Simulation summary

GaN, point defect Rh$_{\mathrm{i}}$, charge +2, spin 1/2, about Cs symmetry, nucleus: Ga with 4 N at 1.82 to 2.07 Å and 1 Rh at 2.29 Å, 2.29 Å from the atom with the most spin by DD-PBE0 on HSE06 geometries (remark: the isotropic part lacks core polarization) → isotropic hyperfine parameter a(⁶⁹Ga) -29.3 MHz, ⁶⁹Ga anisotropic hyperfine parameter b (A∥ = a + 2b) 1.53 MHz